Task: estimate the HSE result for the (101) surface of Ta4Ir5Zn (P4/mmm) (11.4 Å film).
Answer: calculated band gap 0.00 eV